Calculated properties

Ni21Pt5Ta5Te10 [I4, No. 79]; r2SCAN meta-GGA; mass density: 10.45 g/cm3; ΔE vs. competing phases: 104 meV atom⁻¹; atomisation energy per atom: 4.86 eV per atom; DOS at EF: 0.72 per eV per atom
NaSb2Sn2 [R-3m, No. 166]; r²SCAN+rVV10; mass density: 5.27 g/cm3; ΔE vs. competing phases: 16 meV atom⁻¹; atomisation energy per atom: 2.92 eV per atom; DOS at EF: 0.27 per eV per atom
AlBiSe3 [Ama2, No. 40]; r²SCAN+rVV10; mass density: 5.38 g/cm3; ΔE vs. competing phases: 32 meV atom⁻¹; atomisation energy per atom: 3.56 eV per atom
Ge2MoN4 [R3m, No. 160]; r2SCAN meta-GGA; mass density: 6.08 g/cm3; ΔE vs. competing phases: -49 meV atom⁻¹; atomisation energy per atom: 4.99 eV per atom